DFT results

LAK gives Al₄As₂PSb (space group Cm) (remark: doubtful: it includes the strain energy of another functional's geometry) an energy of mixing from Al4As3Sb and Al4P3Sb in the Cm structure of 7.480 meV/atom.